DFT results

Formula; Case; Method; Remark; In 3d chemical shift in binding energy, referenced to the average of all In sites in the defect-free film [eV]
amorphous InGaZnO4 quenched at 3 K/ps; "In atom (with a share of the trapped electrons; neighbours O at 2.10, 2.19, 2.22 and 2.27 Å; nearest metal Ga at 2.71 Å; 1.64 Å from the defect) at an O vacancy holding one H (charge -1; as H on metal; the missing O was bonded to 1 In and 2 Ga; nearest metals Ga at 1.6 Å, In at 1.6 Å, Ga at 2.2 Å, In at 3.1 Å and Ga at 3.6 Å)"; r2SCAN ΔSCF; "not checked against measurements; a learned potential made the glass; metals trap two of the electrons, and in HSE06 such forms are almost never as stable as charge +1; without the cell's charged background, about 0.2 eV higher per unit of positive charge"; -0.59